Q: What does LAK ΔSCF on r2SCAN geometries give for a hydroxyl's O at interstitial H (charge +1) in amorphous Ga-Zn oxide (Ga:Zn = 2:1) (remark: a learned potential made the glass; some sites include a lasting rearrangement of the glass)?
A: The 1-sigma scatter of the oxygen 1s core-electron binding energy shift (ΔCEBE) across 32 sites is 0.45 eV.

Q: What does LAK ΔSCF on r2SCAN geometries give for the O atom (of those within 4 Å) whose 1s level changes most at an O vacancy (charge +2) in amorphous phase of In-Ga-Zn-O with 1:1:2 cation stoichiometry (remark: not checked against measurements; a learned potential made the glass; some sites aren't minima in HSE06; most sites include a lasting rearrangement of the glass)?
A: The 1-sigma scatter of the oxygen 1s core-electron binding energy shift (ΔCEBE) across 35 sites is 0.48 eV.

Q: What does HSE06 ΔSCF on r2SCAN geometries give for a hydroxyl's O at an O vacancy holding two H (charge +2) in amorphous In-Ga-Zn oxide (In:Ga:Zn = 4:1:1) (remark: a learned potential made the glass; some sites aren't minima in HSE06; some sites include a lasting rearrangement of the glass)?
A: The 1-sigma scatter of the oxygen 1s core-electron binding energy shift (ΔCEBE) across 7 sites is 0.34 eV.

Task: estimate the r2SCAN ΔSCF result for the O atom (of those within 4 Å) whose 1s level changes most at interstitial H (charge -1) in a-In₂O₃ (remark: not checked against measurements; a learned potential made the glass; some sites aren't minima in HSE06; some sites include a lasting rearrangement of the glass; most sites probably have a lower form).
Answer: 1-sigma scatter of the oxygen 1s core-electron binding energy shift (ΔCEBE) across 28 sites 0.29 eV